Calculated properties

nitrogen on the oxygen site with added fluorine near the interface of a-SiO<sub>2</sub> on a-InGaZnO<sub>4</sub>, 6.5 Å from interface 1 on the amorphous InGaZnO<sub>4</sub> side by TASK (remark: one site in one model; a metastable level in HSE06; includes a wider rearrangement of the stack; its depth differs with its charge; the same calculation in HSE06 missed its lab check) → (0/-1) charge transition level above the VBM of amorphous InGaZnO<sub>4</sub> 1.13 eV
F-covered W(100) at a coverage of 10.0 F atoms/nm², starting from the clean surface, removal of one surface atom as WF4(g), 0.80 nm² supercell by RPBE//r2SCAN+rVV10 (remark: not checked against measurements; an upper bound; r2SCAN+rVV10's magnetism here may be an artefact) → minimum removal energy over the sites sampled, any ligands coming from the surface 6.13 eV
AlN(10-10) slab with a single H adsorbed on every top-layer N and a single OH on every top-layer Al, band of the antisymmetric C-H stretch of CH3 bonded to N (the lower in wavenumber of 2 such; 5 modes per cell) at the reacting site after the step O-H* + Hf(NMe2)4 → O-Hf(NMe2)3* + HNMe2, 0.9 nm² surface cell by r2SCAN+rVV10 (remark: the product may have lower forms) → average length of the bonds undergoing the stretching vibration 1.103 Å
Mo-for-Ir substitution at the Σ5 (310)[001] symmetric tilt grain boundary in IrAl of CsCl type, Ir substitutional site, 1.3 Å off the boundary plane, 1 solute/0.85 nm² by r2SCAN (remark: not checked against measurements) → segregation energy from substitutional solution in the IrAl bulk (negative when the solute is bound) 0.70 eV